Simulation summary

| formula | symmetry | case | method | remark | result |
|---|---|---|---|---|---|
| NbRu5Al4 | P4/mmm | - | PET-OMat-S (machine-learned potential) | - | lowest zone-center optical phonon frequency (negative if imaginary) 72.08 1/cm |
| Rb2InBiIBr5 | P1 | - | PET-OMat-S (machine-learned potential) | - | lowest zone-center optical phonon frequency (negative if imaginary) 27.04 1/cm |
| ScVN2 | R-3m | - | r2SCAN | - | lowest zone-center optical phonon frequency (negative if imaginary) 205.7 1/cm |
| PbTa2O6 | P4/mmm | - | PBEsol | doubtful: two programs disagree under PBEsol | lowest zone-center optical phonon frequency (negative if imaginary) -44.31 1/cm |
| Ti3CoIr2Al6 | Cmmm | at 10 GPa | PBEsol | - | lowest zone-center optical phonon frequency (negative if imaginary) 113.5 1/cm |
| InB3As4 | P-4m2 | - | BEEF-vdW | - | lowest zone-center optical phonon frequency (negative if imaginary) 46.16 1/cm |
| inverse perovskite Sc3InN | - | -3% uniaxial strain along [111], other dimensions held | r2SCAN | - | lowest zone-center optical phonon frequency (negative if imaginary) 156.3 1/cm |
| YScAg4 | Cmmm | - | PET-OMat-S (machine-learned potential) | - | lowest zone-center optical phonon frequency (negative if imaginary) 26.63 1/cm |
| LiScSn2O6 | R3 | - | r2SCAN | - | lowest zone-center optical phonon frequency (negative if imaginary) 173.7 1/cm; one-third of the trace of the high-frequency dielectric tensor 4.042; mean long-wavelength refractive index 2.010; ne − no -0.037 |
| Nb4W | I4/m | +1.5% biaxial strain in the (001) plane, other dimensions held | r2SCAN | - | lowest zone-center optical phonon frequency (negative if imaginary) 137.1 1/cm |
| Y2Ir2Ag | Immm | - | PBEsol | - | lowest zone-center optical phonon frequency (negative if imaginary) 85.32 1/cm; electron-phonon coupling strength λ 0.418; mean free path of electrons at room temperature 6.514 nm |
| CaAu2AgZn2 | P-3m1 | -3% biaxial strain in the (0001) plane, other dimensions held | PBEsol | - | lowest zone-center optical phonon frequency (negative if imaginary) 65.31 1/cm |
| CaB2SnO6 | R-3c | - | r2SCAN | - | lowest zone-center optical phonon frequency (negative if imaginary) 60.26 1/cm |
| wurtz-stannite Cu2CdSiSe4 | - | +1% uniaxial strain along [010] | HSE06 | - | lowest zone-center optical phonon frequency (negative if imaginary) 43.77 1/cm |
| Mg3BN3 | P4/mmm | - | r2SCAN | - | lowest zone-center optical phonon frequency (negative if imaginary) 153.4 1/cm |
| YRuRhAs2 | I-4m2 | - | PBEsol | - | lowest zone-center optical phonon frequency (negative if imaginary) 104.6 1/cm |
| Mg3Cd4S5Se2 | R3m | - | PBEsol | - | lowest zone-center optical phonon frequency (negative if imaginary) 23.27 1/cm; one-third of the trace of the high-frequency dielectric tensor 5.472; lattice thermal conductivity (κxx + κyy + κzz)/3 at room temperature 6.910 W/m·K; phonon thermal conductivity κph in the plane normal to c at room temperature 8.343 W/m·K; lattice contribution to the c-axis thermal conductivity at room temperature 4.043 W/m·K; average κL at room temperature (isotopically pure) 7.132 W/m·K |
| Fe8Co2AlSn | I4/mmm | - | PBEsol | - | lowest zone-center optical phonon frequency (negative if imaginary) 126.5 1/cm |
| rhombohedral perovskite CsGeCl3 | - | - | PBEsol | - | lowest zone-center optical phonon frequency (negative if imaginary) 44.20 1/cm |
| TiTaAl2 | P2/m | - | EAM (force field) | - | lowest zone-center optical phonon frequency (negative if imaginary) -63.55 1/cm |
| K2TlAsI6 | R3 | - | r2SCAN | - | lowest zone-center optical phonon frequency (negative if imaginary) 27.40 1/cm; one-third of the trace of the high-frequency dielectric tensor 5.375; mean long-wavelength refractive index 2.318 |
| Rb2CdF4 | I4/mmm | - | WC | - | lowest zone-center optical phonon frequency (negative if imaginary) 44.85 1/cm |
| MgCuSi | P4/nmm | - | LDA | - | lowest zone-center optical phonon frequency (negative if imaginary) 133.4 1/cm |
| Ti2CSi | Pmc2_1 | - | PET-MAD-S 1.6 (machine-learned potential) | - | lowest zone-center optical phonon frequency (negative if imaginary) 218.2 1/cm |